an O vacancy near the interface of Al2O3 on In-terminated InP(001), 3.5 Å into the amorphous Al2O3 from interface 1, the upper cation-terminated (001) face of InP against Al2O3, at a site bonded to 3 Al by HSE06 (remark: one site in one model; a metastable level; this method missed its lab check) -> vertical level above valence band of InP (charge +1 to 0) 1.93 eV, relaxation energy after the vertical transition (charge +1 to 0) 1.14 eV, mass-weighted displacement ΔQ between the charge states (+1/0) 3.8 amu^½ Å